Calculations on the (110) surface of orthorhombic Ba$_4$P$_2$O [No. 64] (film 16.2 angstroms in thickness) with vdW-DF-C09 yield an ionization energy of 1.8 eV.
Calculations on the (010) surface of GaAl2P3 [Cmc21] (10.0 Å film) with HISS+SOC yield an ionization energy of 6.3 eV.
With r2SCAN+rVV10, we obtain for a neutral S vacancy (site 2 of 5) in a sheet of Sn4GeS5Se5 (30-atom cell) (remark: doubtful) an ionization energy of 6.3 eV.
Calculations on the (001) surface of orthorhombic Ag$_2$SeO$_4$ [No. 70] (film 6.3 angstroms in thickness) with BLYP+D3(BJ) yield an ionization energy of 6.5 eV.
Calculations on the (11$\bar{2}$0) surface of rhombohedral Al$_2$In$_3$N$_2$P$_3$ [No. 160] (film 7.6 angstroms in thickness) with optB88-vdW yield an ionization energy of 5.5 eV.
Calculations on the (11$\bar{2}$0) surface of rhombohedral Al$_3$InAs$_2$Sb$_2$ [No. 160] (film 4.3 angstroms in thickness) with r2SCAN+D3(BJ)-ATM yield an ionization energy of 5.5 eV.
With r²SCAN, we obtain for the (100) surface of tetragonal ZnAgPS$_4$ [No. 82] (film 14.2 angstroms in thickness) an ionization energy of 6.3 eV.
Calculations on the (11$\bar{2}$0) surface of hexagonal NiCsBr$_3$ [No. 194] (film 14.8 angstroms in thickness) with r²SCAN yield an ionization energy of 5.9 eV.
With HSE, we obtain for the (100) surface of tetragonal ZnNaAsO$_4$ [No. 82] (film 7.7 angstroms in thickness) an ionization energy of 8.3 eV.
Calculations on the (110) surface of ZnPo [F-43m] (15.5 Å film) with optB86b-vdW yield an ionization energy of 4.8 eV.
With HISS, we obtain for a (001) film of KMnO4 (about 11 Å thick, with S for the outermost O) an ionization energy of 7.2 eV.
With r²SCAN, we obtain for the (11$\bar{2}$0) surface of rhombohedral SnPb$_4$Se$_4$Te [No. 166] (film 8.7 angstroms in thickness) an ionization energy of 4.7 eV.
Calculations on the (110) surface of GaAlNP [Pmc21] (15.2 Å film) with r2SCAN+D3(BJ)-ATM yield an ionization energy of 5.4 eV.
With LDA, we obtain for a sheet of Mo2S2SeTe [Pm] (3 layers) (remark: doubtful) an ionization energy of 4.3 eV.
With r²SCAN, we obtain for the (100) surface of monoclinic Na$_5$H$_4$F [No. 12] (film 9.7 angstroms in thickness) an ionization energy of 4.1 eV.
With HSE12, we obtain for the (110) surface of cubic RhAgCs$_2$F$_6$ [No. 225] (film 12.4 angstroms in thickness) an ionization energy of 6.9 eV.
With rVV10, we obtain for a nanosheet of hexagonal ZnSnSe$_2$ [No. 186] (layer count 1) (remark: doubtful) an ionization energy of 6.3 eV.
With HSE, we obtain for the (110) surface of tetragonal InBN$_2$ [No. 122] (film 9.5 angstroms in thickness) an ionization energy of 5.5 eV.
With r²SCAN, we obtain for the (100) surface of Ga2STe2 [Imm2] (8.2 Å film) an ionization energy of 5.7 eV.
With GGA-PBEsol, we obtain for the (001) surface of pseudobrookite TiSc$_2$O$_5$ (film 10.0 angstroms in thickness) an ionization energy of 7.4 eV.
Calculations on the (11$\bar{2}$0) surface of rhombohedral Ge$_4$S$_2$SeTe [No. 160] (film 7.8 angstroms in thickness) with GGA-PBEsol yield an ionization energy of 4.9 eV.
Calculations on the (001) surface of Fr5HF4 [I4/m] (6.1 Å film) with GGA-PBEsol yield an ionization energy of 3.3 eV.
Calculations on the (010) surface of orthorhombic HfBa$_2$OS$_3$ [No. 71] (film 7.5 angstroms in thickness) with TM yield an ionization energy of 3.9 eV.
Calculations on the (100) surface of tetragonal Zn$_2$CdMgO$_4$ [No. 119] (film 4.4 angstroms in thickness) with HSEsol yield an ionization energy of 5.4 eV.
With LDA, we obtain for the (11$\bar{2}$0) surface of rhombohedral Al$_5$PSb$_4$ [No. 160] (film 6.4 angstroms in thickness) an ionization energy of 5.1 eV.
With HSE12s, we obtain for the (11-20) surface of Ta2VO6 [P-31m] (5.2 Å film) an ionization energy of 4.8 eV.
Calculations on a (100) film of Sc5SbSe5 (about 12 Å thick (on the ordered crystal's own axes), with Bi for the outermost Sc) with LDA yield an ionization energy of 4.3 eV.
Calculations on the (11$\bar{2}$0) surface of hexagonal CaRbCO$_3$F [No. 187] (film 10.2 angstroms in thickness) with HSE12 yield an ionization energy of 7.0 eV.
Calculations on the (110) surface of monoclinic Ni$_2$Ge$_3$O$_8$ [No. 12] (film 4.9 angstroms in thickness) with HSE03 yield an ionization energy of 7.5 eV.
Calculations on the (11$\bar{2}$0) surface of trigonal HfRb$_2$F$_6$ [No. 164] (film 6.1 angstroms in thickness) with r²SCAN yield an ionization energy of 8.4 eV.
Calculations on the (001) surface of monoclinic CuScCaSe$_3$ [No. 11] (film 16.9 angstroms in thickness) with GGA-PBEsol yield an ionization energy of 4.9 eV.
With HSEsol+SOC, we obtain for the (010) surface of CdGeN2 [Pna21] (13.7 Å film) an ionization energy of 6.4 eV.